compound	space group	case	theory	calculated minimum vertical band gap [eV]	measured
PdF2-type MgF₂	-	pressure: 2 GPa	HSE06	9.571	MgF2 (P42/mnm) at ambient pressure: optical gap 11.8 eV (single crystal, approximate one-photon absorption edge)
ZnGa₂O₄ spinel	-	-	DSH	5.964	-
Mg₂SeTe	I4̄2d	under biaxial strain of +1.5% in the (100) plane, other dimensions fixed	GW (G0W0@r²SCAN)	3.832	-
Be₂Zn₃Se₅	R3m	-	DD-r²SCANH	3.537	-